Simulation summary

compound, space group, functional, shear modulus (Hill average) [GPa], Young's modulus (Hill average) [GPa], elastic constant C11 [GPa], elastic constant C12 [GPa], elastic constant C13 [GPa], elastic constant C33 [GPa]
rhombohedral CoTeBr, R3m, rVV10, 17.06, 44.13, 99.72, 34.69, 14.33, 37.96
tetragonal ZrPd5Ag2, I4/mmm, EAM (force field), 30.83, 85.79, 150.7, 122.9, 121.6, 150.9